First-principles data

MgGa₂TiO₆ in P2/c by r2SCAN+rVV10 => density ρ 4.93 g/cc, E_hull (compound itself excluded from the hull) 31 meV per atom, E_coh 5.69 eV atom⁻¹
Ni₂Pd₃ in C2/m by r²SCAN => density ρ 10.78 g/cc, E_hull (compound itself excluded from the hull) 43 meV per atom, E_coh 4.30 eV atom⁻¹, density of states at the Fermi level 0.75 per eV per atom
IrZn₂Sb in Cm by r2SCAN+rVV10 => density ρ 10.76 g/cc, E_hull (compound itself excluded from the hull) 59 meV per atom, E_coh 3.70 eV atom⁻¹, density of states at the Fermi level 0.28 per eV per atom
Co₃MoN₄ in Pmn2₁ by r²SCAN => density ρ 6.04 g/cc, E_hull (compound itself excluded from the hull) 127 meV per atom, E_coh 4.92 eV atom⁻¹
SrFe₄Si₂P₂ in P4/mmm by r²SCAN => density ρ 5.33 g/cc, E_hull (compound itself excluded from the hull) 60 meV per atom, E_coh 4.56 eV atom⁻¹, density of states at the Fermi level 0.23 per eV per atom
Nb2SiO7 in P-1 by r²SCAN => density ρ 4.22 g/cc, E_hull (compound itself excluded from the hull) 20 meV per atom, E_coh 6.65 eV atom⁻¹
ScAlSe₃ in Cmc2₁, without spin polarization by r2SCAN+rVV10 => density ρ 4.12 g/cc, E_coh 4.69 eV atom⁻¹
Co3Ni3Cu in Pmma by r²SCAN => density ρ 9.18 g/cc, E_hull (compound itself excluded from the hull) 57 meV per atom, E_coh 4.54 eV atom⁻¹, density of states at the Fermi level 0.74 per eV per atom
BaYAgTe₃ in Cmcm by r2SCAN+rVV10 => density ρ 6.19 g/cc, E_hull (compound itself excluded from the hull) -32 meV per atom, E_coh 4.37 eV atom⁻¹
SbAsS₃ in P-1 by r²SCAN => density ρ 3.31 g/cc, E_hull (compound itself excluded from the hull) 24 meV per atom, E_coh 3.07 eV atom⁻¹ [observed: SbAsS3 (getchellite, P21/c): density = 4.02 g/cm³ (from X-ray cell)]
Sr₂LaCoO₅ in C2 by r2SCAN+U => density ρ 6.00 g/cc, E_hull (compound itself excluded from the hull) 35 meV per atom
Nd2CuRuO6 in P21/c by r²SCAN => density ρ 7.45 g/cc, E_hull (compound itself excluded from the hull) 19 meV per atom
Ca₂PdSi in Pmc2₁, without spin polarization by r²SCAN => density ρ 3.61 g/cc, E_coh 3.90 eV atom⁻¹, density of states at the Fermi level 0.509 per eV per atom
CuCo₂FeO₅ in P2₁ by r2SCAN+U => density ρ 5.53 g/cc, E_hull (compound itself excluded from the hull) 79 meV per atom
Sc3Sn4B in C2 by r²SCAN => density ρ 6.02 g/cc, E_hull (compound itself excluded from the hull) 90 meV per atom, E_coh 4.43 eV atom⁻¹, density of states at the Fermi level 0.46 per eV per atom
MoCr₂Mn₂ in I4/mmm by r2SCAN+rVV10 => density ρ 7.58 g/cc, E_hull (compound itself excluded from the hull) 92 meV per atom, E_coh 3.99 eV atom⁻¹, density of states at the Fermi level 0.43 per eV per atom
ScFeOs₂ in Fm-3m by r²SCAN => density ρ 13.55 g/cc, E_hull (compound itself excluded from the hull) 337 meV per atom, E_coh 6.21 eV atom⁻¹, density of states at the Fermi level 0.55 per eV per atom
Y₄MnN₅ in C2/m by r²SCAN => density ρ 5.92 g/cc, E_hull (compound itself excluded from the hull) 5 meV per atom, E_coh 6.05 eV atom⁻¹
TiVO₄(NO₃) in P2₁/m by r2SCAN+rVV10 => density ρ 2.82 g/cc, E_hull (compound itself excluded from the hull) 43 meV per atom, E_coh 5.40 eV atom⁻¹
Sr₃Tm₂Si₅ in P2₁/m by r²SCAN => density ρ 4.97 g/cc, E_hull (compound itself excluded from the hull) 49 meV per atom, density of states at the Fermi level 0.37 per eV per atom
MgSn18S41 in P1 by r2SCAN+rVV10 => density ρ 3.98 g/cc, E_hull (compound itself excluded from the hull) 54 meV per atom, E_coh 3.64 eV atom⁻¹
K₇Nb₄Se₁₂ in P-62m by r2SCAN+rVV10 => density ρ 3.99 g/cc, E_hull (compound itself excluded from the hull) 140 meV per atom, E_coh 4.01 eV atom⁻¹, density of states at the Fermi level 0.39 per eV per atom
Sr₃AlWN₅ in C2/c by r²SCAN => density ρ 5.51 g/cc, E_hull (compound itself excluded from the hull) 40 meV per atom, E_coh 5.32 eV atom⁻¹
Fe₂Al in P-3m1 by GGA-PBEsol => density ρ 6.52 g/cc, density of states at the Fermi level 0.59 per eV per atom
AgAuRu₂Se₅ in Pca2₁ by r2SCAN+rVV10 => density ρ 8.91 g/cc, E_hull (compound itself excluded from the hull) 64 meV per atom, E_coh 4.10 eV atom⁻¹
Ru₂IrO₇ in P2₁/c by r2SCAN+rVV10 => density ρ 7.93 g/cc, E_hull (compound itself excluded from the hull) 49 meV per atom, E_coh 5.10 eV atom⁻¹, density of states at the Fermi level 0.34 per eV per atom
FeRh₃Bi₈ in Cm by r2SCAN+rVV10 => density ρ 11.52 g/cc, E_hull (compound itself excluded from the hull) 74 meV per atom, E_coh 3.66 eV atom⁻¹, density of states at the Fermi level 0.33 per eV per atom
FePtBe₂ in I4/mmm by r²SCAN => density ρ 10.47 g/cc, E_hull (compound itself excluded from the hull) 63 meV per atom, E_coh 4.91 eV atom⁻¹, density of states at the Fermi level 0.14 per eV per atom
InGa₃Sb₄ in C2 by r2SCAN+rVV10 => density ρ 5.64 g/cc, E_hull (compound itself excluded from the hull) 6 meV per atom, E_coh 3.06 eV atom⁻¹
AgSc2O2(PO4) in P-1 by r2SCAN+rVV10 => density ρ 4.63 g/cc, E_hull (compound itself excluded from the hull) 93 meV per atom, E_coh 6.08 eV atom⁻¹
PtSb₂ in Pnnm, without spin polarization by r2SCAN+rVV10 => density ρ 10.31 g/cc, E_coh 4.42 eV atom⁻¹, density of states at the Fermi level 0.169 per eV per atom [observed: PtSb2 (geversite, Pa-3): density = 10.91 g/cm³ (from X-ray cell)]
Bi₂AlO₅ in P4/mmm by r2SCAN+rVV10 => density ρ 8.24 g/cc, E_hull (compound itself excluded from the hull) 318 meV per atom, E_coh 4.49 eV atom⁻¹, density of states at the Fermi level 0.37 per eV per atom